According to PBE+D3, Al3P2As (space group No. 44) has a m_h* (harmonic average over directions) of 0.320 mₑ.
At the DFT-PBEsol level, InAl2GaO6 (space group No. 146) (remark: doubtful) shows a m_h* (harmonic average over directions) of 1.877 mₑ.
According to DFT-PBEsol, Mg2TiGeO6 (space group No. 146) has a m_h* (harmonic average over directions) of 1.583 mₑ, a G_VRH of 90.06 GPa, a Hill-averaged Young's modulus of 230.8 GPa, a maximum zone-centre vibrational frequency of the computational cell of 693.8 cm⁻¹, a formation energy referenced to the R-3 phases of MgGeO3 and MgTiO3 of 25.17 meV atom⁻¹ and a Poisson's ratio from the Hill-averaged bulk and shear moduli of 0.281.
At the r2SCAN+D3(BJ) level, a two-dimensional (2D) nanosheet of WSeTe (space group No. 164) (1 layer) shows a m_h* (harmonic average over directions) of 0.499 mₑ.
According to r2SCAN+D3(BJ), MoSTe (space group No. 160) has a m_h* (harmonic average over directions) of 0.895 mₑ.
According to DFT-r2SCAN, Ga2AlAs3 (space group No. 9) has a m_h* (harmonic average over directions) of 0.209 mₑ.
According to TPSS, a two-dimensional (2D) nanosheet of ordered SnS0.5Se1.5 (space group No. 8) (2 layers) has a m_h* (harmonic average over directions) of 0.371 mₑ.
According to DFT (LDA), Y2Sc2InN5 (space group C2/m) has a m_h* (harmonic average over directions) of 0.557 mₑ.
At the DFT (LDA) level, ordered W0.25Mo0.75S2 (space group No. 8) shows a m_h* (harmonic average over directions) of 0.736 mₑ.
According to DFT-PBEsol, CaSc2CO2 (space group I4/mmm) (remark: doubtful) has a m_h* (harmonic average over directions) of 0.402 mₑ.
At the DFT-PBEsol level, GaI3O9 (space group No. 173) (remark: doubtful) shows a m_h* (harmonic average over directions) of 4.864 mₑ.
At the PBEsol+D3(BJ) level, Ag4BrClI2 (space group I4mm) shows a m_h* (harmonic average over directions) of 0.465 mₑ.
At the DFT-PBEsol level, Sc3GaInN5 (space group No. 42) (remark: doubtful) shows a m_h* (harmonic average over directions) of 0.323 mₑ.
At the vdW-DF-cx level, SnGeSi8C10 (space group No. 6) shows a m_h* (harmonic average over directions) of 0.623 mₑ.
According to DFT (LDA), Sc2BiSbSe4Te2 (space group Cm) has a m_h* (harmonic average over directions) of 0.212 mₑ.
At the DFT-PBE level, CsK3Pt2C4 (space group No. 156) (remark: doubtful) shows a m_h* (harmonic average over directions) of 0.501 mₑ.
According to DFT-PBE, Sc5InO9 (space group No. 8) has a m_h* (harmonic average over directions) of 1.201 mₑ.
At the DFT-PBE level, LaYTaNbO8 (space group No. 5) shows a m_h* (harmonic average over directions) of 1.817 mₑ.
According to DFT-PBEsol, SnGeSeS3 (space group No. 1) (remark: doubtful) has a m_h* (harmonic average over directions) of 0.507 mₑ.
At the DFT-PBE level, BaSrZrTiO6 (space group No. 47) shows a m_h* (harmonic average over directions) of 1.346 mₑ.
According to DFT-PBE, Ba2CaMoO6 (space group Fm-3m) (remark: doubtful) has a m_h* (harmonic average over directions) of 1.879 mₑ.
At the DFT-PBE level, MgGeO2 (space group No. 11) shows a m_h* (harmonic average over directions) of 1.071 mₑ and a maximum zone-centre vibrational frequency of the computational cell of 656.0 cm⁻¹.
According to DFT (LDA), a sheet of InS (space group P63/mmc) (1 layer) has a m_h* (harmonic average over directions) of 2.616 mₑ.
According to PBE+D3, Bi3SbSeTe5 (space group No. 8) (remark: doubtful) has a m_h* (harmonic average over directions) of 0.369 mₑ.